compound & symmetry & method & result \\
\hline
tetragonal Pd$_{2}$Pt$_{6}$Ga & P4$_{2}$/mnm & r²SCAN & states at the Fermi level 0.98 per eV per atom \\
orthorhombic ZrSiTe$_{4}$ & Cmc2$_{1}$ & r²SCAN+rVV10 & hole density of states mass 0.59 m_e; effective density of valence states at 300 K 1.1e+19 per cm³; distance to the next valence band 0.17 eV \\
Ba3Mg3Zn2 & Cmcm & r²SCAN & field gradient Vzz (Zn) -1.69 ×10²¹ V/m²; quadrupole coupling size (Zn) 4.99 MHz; highest NQR line (Zn) 1.47 MHz \\
double perovskite NaHoNiWO$_{6}$ & - & r²SCAN+U & field gradient Vzz (Na) -0.72 ×10²¹ V/m²; field gradient's asymmetry (Na) 0.73; quadrupole coupling size (Na) 1.82 MHz; highest NQR line (Na) 0.988 MHz; field gradient Vzz (Ni) -1.05 ×10²¹ V/m²; field gradient's asymmetry (Ni) 0.61 \\